Simulation summary

* MgNi<sub>6</sub>Ga (P4/mmm, no. 123): DFT (PBEsol) magnetic moment 0.25 μB per atom
* FeAu (Pm-3m, no. 221): DFT (LDA) (remark: not the ground state) magnetic moment 1.46 μB per atom
* Co<sub>2</sub>FeSi (Fm-3m, no. 225): optB88-vdW magnetic moment 1.24 μB per atom; vs experimental value: saturation moment per atom = 1.5 μB (L2_1, ordered bulk samples)
* Fe<sub>2</sub>Ni (Immm, no. 71), biaxial ε<sub>∥</sub> = +2%, (010) plane: DFT (PBEsol) magnetic moment 1.96 μB per atom
* Pr<sub>2</sub>CuN<sub>3</sub> (Immm, no. 71): BEEF-vdW magnetic moment 0.54 μB per atom
* Ca<sub>2</sub>IrGaO<sub>6</sub> (C2/m, no. 12): r2SCAN+rVV10 magnetic moment 0.20 μB per atom
* Mn4Co5 (I4/mmm), +3.6% uniaxial strain along [100]: DFT (r2SCAN) magnetic moment 2.55 μB per atom
* TaCr<sub>2</sub>Ga (P4/mmm, no. 123): SCAN magnetic moment 0.95 μB per atom
* Mg<sub>2</sub>MoInO<sub>6</sub> (R3, no. 146), biaxial ε<sub>∥</sub> = +2%, (0001) plane: PBEsol+SOC magnetic moment 0.10 μB per atom
* LiMgFeO<sub>3</sub> (Imm2, no. 44), +1.5% uniaxial deformation along [001], cell otherwise fixed: LMBJ magnetic moment 0.00 μB per atom
* Fe14CoNi (I4/mmm), +1% biaxial strain in the (001) plane: DFT (PBEsol) magnetic moment 2.24 μB per atom
* RbTiBr<sub>3</sub> (P6<sub>3</sub>/mmc, no. 194): DFT (LDA) magnetic moment 0.25 μB per atom
* MnWCaP2 (I-4m2, tetragonal), +2% strain applied along the [100] axis: DFT (LDA) magnetic moment 0.42 μB per atom
* MnPd<sub>5</sub> (Amm2, no. 38): hybrid DFT (HSE06) magnetic moment 0.07 μB per atom
* Cd<sub>2</sub>Mn<sub>2</sub>SSe<sub>3</sub> (P1, no. 1), uniaxial strain ∥ [001]: +1.2%: TPSS magnetic moment 0.00 μB per atom
* MnCdS<sub>2</sub> (P-4m2, no. 115): PBEsol+SOC (remark: not the ground state) magnetic moment 1.25 μB per atom